indium gallium aluminum nitride InGaAl4N6 (space group P3m1), at 7.5 GPa | GGA-PBEsol | volume per atom: 11.0 Å3/atom
intermetallic SrAuBi (space group P6_3/mmc), (10-10)-plane biaxial strain: +1%, cell clamped out of plane | SevenNet-l3i5 (machine-learned potential) | energy relative to the unstrained structure: 1.468 meV per atom | average in-plane normal stress (+ tensile, − compressive): 0.742 GPa
Al3As2Sb (space group C222_1) | SevenNet-l3i5 (machine-learned potential) | G_H: 26.04 GPa | Hill Young's modulus E_H: 68.30 GPa | max. Γ phonon freq. (computed cell): 342.4 cm⁻¹ | energy relative to the I-4m2 ordering: 2.993 meV per atom | Poisson's ratio (Hill): 0.311 | Vickers hardness (empirical model): 3.933 GPa
intermetallic TiNbCo4 (space group F-43m) | LDA | ΔH_f: -0.33 eV per atom
intermetallic AuZn3 (space group R-3m) | GGA-PBE | mean density of states in a window of roughly ±0.2 eV centred on E_F: 0.275 states/eV per atom | mean Fermi velocity ⟨v_F⟩: 10.19 10⁵ m/s
B2 ZrRu (space group Pm-3m) | rSCAN | mean density of states in a window of roughly ±0.2 eV centred on E_F: 0.260 states/eV per atom | mean Fermi velocity ⟨v_F⟩: 6.671 10⁵ m/s | polarization-averaged intraband plasma energy: 4.767 eV | ρ × λ (directional average): 17.40 10⁻¹⁶ Ω m²
Zr2Si3C5 (space group R3m) | MACE-MPA-0 (machine-learned potential) (remark: without LO-TO splitting) | highest optical phonon frequency at Γ: 770 cm⁻¹
Li3PO4 (space group I4/mmm) | PBE+rVV10L (remark: doubtful: it includes the strain energy of another functional's geometry) | ΔH_f: -1.98 eV per atom; vs measured: Li3PO4 (phase not stated): formation enthalpy -2095.8 kJ/mol (298.15 K)
WMoTe4 (space group C2/m), -0.75% uniaxial strain along [010] | rev-vdW-DF2 | volume per atom: 25.3 Å3/atom
příbramite (copper antimony diselenide) (space group Pnma), (001) in-plane biaxial strain of -1.5% | GGA-PBE | effective mass of electrons: 0.48 m0
intermetallic TiMoCo (space group Ima2), (100) in-plane biaxial strain of +2.4% | r²SCAN+rVV10 | volume per atom: 14.3 Å3/atom
lanthanum bismuth aluminum oxide LaBiAl2O6 (space group I-42m), under uniaxial strain of -1.5% in the [001] direction, other dimensions fixed | LAK (remark: doubtful) | hole effective mass (harmonic mean over directions): 1.650 m0